- Ga2Al3P5 (space group Cm): GFN1-xTB (tight binding) V/N 21.8 Å³ per atom
- NbHf₃C₂Si₂ (space group P3m1, No. 156), +3% strain applied along the [11̄00] axis: r²SCAN V/N 15.2 Å³ per atom